## Y5MgCu4 in P4/mmm, (101)-oriented surface, terminated by Cu over Y and Cu
r2SCAN results
surface energy: 1.4 J/m2

## Sr3Se2S in P-3m1, (10-12) surface, ending in Sr3Se2S over Sr3Se2S
r2SCAN+rVV10 results
surface energy: 0.5 J/m2

## AgVP2O7 in P2_1/c, (10-1)-oriented surface, terminated by O (out of PO) over O, P (out of PO), O, O, P, 3 O, AgV, AgV, 3 O, P, O, O and PO
r2SCAN+U results
surface energy: 0.9 J/m2

## B2 ScMg, (111)-oriented surface, terminated by half a layer of Sc over Mg
r2SCAN results
surface energy: 1.3 J/m2

## Ba3CrS5 in P6_3/mcm, (11-22)-oriented surface, terminated by BaS2 over 2 Ba
r2SCAN results
surface energy: 0.5 J/m2

## Rh2CuGe in Fm-3m, (110)-oriented surface, terminated by Rh2CuGe over Rh2CuGe
r2SCAN results
surface energy: 1.8 J/m2

## Ba2IrCuAl4 in Amm2, (100)-oriented surface, terminated by half a layer of BaCu over Al
r2SCAN results
surface energy: 1.1 J/m2

## C6H3B3F9K3 in P-1, (010)-oriented surface, terminated by F over KHF
r2SCAN+rVV10 results
surface energy: 0.2 J/m2

## NH4Sn(SO4)F in P21/c, (100) surface, ending in F (out of HSF) over Sn, H, O, NHO2, HS (out of HSF) and H
r2SCAN+rVV10 results
surface energy: 0.4 J/m2

## beta-CdP2 in P43212, (101) surface, ending in Cd (out of CdP) over P (out of CdP) and P
r2SCAN results
surface energy: 0.7 J/m2

## Pr2SiO4(CN2) in P-1, (010)-oriented surface, terminated by N over O
r2SCAN results
surface energy: 0.6 J/m2

## SrSi2O5 in Cmce, (001)-oriented surface, terminated by Sr over 2 O
r2SCAN results
surface energy: 0.4 J/m2

## europium aluminium borate in C2, (100)-oriented surface, terminated by O over half a layer of O, AlB, half a layer of O and O
r2SCAN results
surface energy: 1.3 J/m2

## lithium tetrachlorogallate in P2_1/c, (010)-oriented surface, terminated by Li over Cl
r2SCAN results
surface energy: 0.1 J/m2

## BaAg2Sn2 in I4/mmm, (103) surface, ending in Ag over Sn
r2SCAN results
surface energy: 0.6 J/m2

## TiO(SO4)·H2O in P2_12_12_1, (101)-oriented surface, terminated by half a layer of O over 2 O and O
r2SCAN results
surface energy: 0.5 J/m2

## Sr3MnN3 in P6_3/m, (10-10)-oriented surface, terminated by Sr over N and Sr
r2SCAN results
surface energy: 0.8 J/m2

## baddeleyite-type titania, (001)-oriented surface, terminated by O over O and Ti
r2SCAN results
surface energy: 1.1 J/m2
expt.: TiO2 (rutile, P42/mnm): mean surface energy = 2.2 J/m² (surface enthalpy)

## Mg2Ti3O8 in C2/m, (110)-oriented surface, terminated by O over O and MgTi
r2SCAN results
surface energy: 1.0 J/m2

## As2Te2Se in R-3m, (01-18) surface, ending in Te over As
r2SCAN+rVV10 results
surface energy: 0.3 J/m2

## BaScCo4P4 in P4/mmm, (101) surface, ending in P over P and Co
r2SCAN results
surface energy: 1.4 J/m2

## rossite (CaV2O6·4H2O), (001)-oriented surface, terminated by H over H and O
r2SCAN results
surface energy: 0.3 J/m2

## BaSrNb4O12 in P4/mmm, (001) surface, ending in half a plane of SrO2 over Nb2O4
r2SCAN results
surface energy: 0.8 J/m2

## Ba5Cd2Sb4O2 in C2/m, (010)-oriented surface, terminated by Ba5Cd2Sb4O2 over Ba5Cd2Sb4O2
r2SCAN+rVV10 results
surface energy: 0.7 J/m2

## Ag2CdGeS4 in Pna2_1, (210)-oriented surface, terminated by Ag over AgS
r2SCAN results
surface energy: 0.3 J/m2

## B1 titanium monocarbide, (111)-oriented surface, terminated by half a layer of C over Ti
r2SCAN results
surface energy: 4.5 J/m2
expt.: TiC (Fm-3m): mean surface energy = 1.19 J/m² (face)

## Mn3Al5 in I4/mmm, (101)-oriented surface, terminated by half a layer of Mn over Al
r2SCAN results
surface energy: 1.7 J/m2

## zincochromite (zinc chromite), (110)-oriented surface, terminated by half a layer of O over half a layer of Cr, half a layer of O and ZnCrO2
r2SCAN+U results
surface energy: 2.2 J/m2

## alpha-dicalcium silicate hydrate (Ca2SiO3(OH)2), (010)-oriented surface, terminated by CaO2 over CaO
r2SCAN results
surface energy: 0.9 J/m2

## ternary skutterudite Rh2Ge3Se3 in R-3, (01-12) surface, ending in half a plane of Rh4Ge2Se2 over 2 Se
r2SCAN results
surface energy: 1.1 J/m2

## eulytine (bismuth orthosilicate), (110)-oriented surface, terminated by half a layer of O over half a layer of Bi, half a layer of O, Si, 2 O, Bi, O, O, Si, O, O, Bi, 2 O, Si and 2 O
r2SCAN results
surface energy: 0.9 J/m2

## CaAu in Cmcm, (110)-oriented surface, terminated by Ca over Au
r2SCAN results
surface energy: 0.8 J/m2